Computed values

* GeAsSe, nanosheet, isotropic in-plane strain of +1%: PET-MAD-S 1.6+D3(BJ) (machine-learned potential) energy relative to the unstrained cell 1.443 meV/atom, mean in-plane stress, positive in tension 0.532 N/m
* yttrium niobate (YNbO4) (P21, No. 4), (100)-plane biaxial strain: -2.4%, cell clamped out of plane: DFT (PBEsol) energy relative to the unstrained cell 15.88 meV/atom, mean in-plane stress, positive in tension -8.613 GPa
* RuCo3GeSi3 (R3), +1.5% biaxial strain in the (0001) plane: PET-OMat-S (machine-learned potential) energy relative to the unstrained cell 5.514 meV/atom, mean in-plane stress, positive in tension 4.836 GPa
* Ge3SiO8 (P2), +3% shear strain between [001] and [010]: PET-OMat-S+D3(BJ) (machine-learned potential) energy relative to the unstrained cell 3.459 meV/atom, shear stress 4.109 GPa
* AuNiO2 (P63/mmc), +3% uniaxial strain along [1-100], other dimensions held: MACE-MPA-0 (machine-learned potential) energy relative to the unstrained cell 5.248 meV/atom, uniaxial stress, positive in tension 4.605 GPa
* B2 nickel monoaluminide (Pm-3m, No. 221), under biaxial strain of +1.5% in the (001) plane: DFT (PBEsol) (remark: doubtful) energy relative to the unstrained cell 2.095 meV/atom
* SnPb3S4 (P4/mmm, No. 123), (110)-plane biaxial strain: +2.4%, cell clamped out of plane: DFT (LDA) energy relative to the unstrained cell 13.59 meV/atom, mean in-plane stress, positive in tension 3.562 GPa
* GeSSe, sheet, +1.2% uniaxial strain in its plane, at right angles to a shortest lattice vector: DFT (LDA) energy relative to the unstrained cell -0.075 meV/atom, uniaxial stress, positive in tension 0.574 N/m
* thallium indium disulfide-III (P63/mmc, No. 194), under biaxial strain of -1% in the (11-20) plane: DFT (PBEsol) energy relative to the unstrained cell 1.603 meV/atom, mean in-plane stress, positive in tension -0.934 GPa
* V4AgLuO12 (P-1, No. 2), under biaxial strain of +0.5% in the (001) plane: MACE-MPA-0 (machine-learned potential) energy relative to the unstrained cell 0.258 meV/atom, mean in-plane stress, positive in tension 0.514 GPa
* defect chalcopyrite mercury gallium selenide, uniaxially strained by +0.75% along [001]: CHGNet 0.3.0+D3(BJ) (machine-learned potential) energy relative to the unstrained cell 0.088 meV/atom, uniaxial stress, positive in tension 0.145 GPa
* β-lead dioxide (P42/mnm, No. 136), uniaxially strained by -3% along [001]: PW91 energy relative to the unstrained cell 6.567 meV/atom, uniaxial stress, positive in tension -4.574 GPa
* magnesium metasilicate (MgSiO3) (Cm, No. 8), under biaxial strain of -0.75% in the (100) plane: SevenNet-0 (machine-learned potential) (remark: doubtful: it relaxed to a cell whose proportions differ from the given one's by over 8%) energy relative to the unstrained cell 0.813 meV/atom, mean in-plane stress, positive in tension -1.653 GPa
* Cu4Au3 (Imm2, No. 44), (001)-plane biaxial strain: +2%, cell clamped out of plane: EAM (force field) (remark: doubtful: it relaxed to a cell whose proportions differ from the given one's by over 8%) energy relative to the unstrained cell 13.55 meV/atom, mean in-plane stress, positive in tension 7.520 GPa
* NiCoGe2 (Pmc21, No. 26), (100)-plane biaxial strain: +2%, cell clamped out of plane: CHGNet 0.3.0 (machine-learned potential) energy relative to the unstrained cell 7.928 meV/atom, mean in-plane stress, positive in tension 4.359 GPa
* Ga2In2SSe3 (R3m, No. 160), under biaxial strain of +0.8% in the (0001) plane: PET-OMAD-S+D3(BJ) (machine-learned potential) energy relative to the unstrained cell 1.022 meV/atom, mean in-plane stress, positive in tension 0.794 GPa